Calculated properties

PBE run on potarite (PdHg) (P4/mmm, no. 123) (remark: without LO-TO splitting) finished: top zone-centre optical mode = 147 cm^-1
PET-MAD-S 1.6 (machine-learned potential) run on potassium lithium gallium fluoride (K4LiGaF8) (C2/m, no. 12) (remark: without LO-TO splitting) finished: top zone-centre optical mode = 553 cm^-1